Simulation summary

crystal  space group  case  functional  remark  surface energy γ [J/m^2]
ordered TiIn0.8Al0.2(101)  P4/mmm  film 8.7 angstroms in thickness  HSE12s  doubtful: it includes the strain energy of another functional's geometry  1.77
Sc2N (scandium nitride)  I41/amd  (001)-oriented surface, film 11.8 angstroms in thickness  r2SCAN  -  1.32